## TeO3, sheet
HSEsol results
theoretical max. energy gap near E_F: 4.675 eV
theoretical ε(lowest unoccupied) − ε(highest occupied): 4.675 eV